Calculations on the (011) surface of ZrAsS (space group Immm) with r²SCAN+rVV10 (remark: on (011), next to S and Zr) yield an activation energy for H2 dissociation from the gas phase (this run's DFT functional) of 1.33 eV, an activation barrier Ea for H2(ads) dissociation with the exchange-correlation functional employed of 1.47 eV, a transition-state energy for H2 dissociation with the trial's functional of 1.33 eV and a final-state energy EFS for H2 dissociation onto adjacent sites, with this calculation's XC functional of 1.15 eV.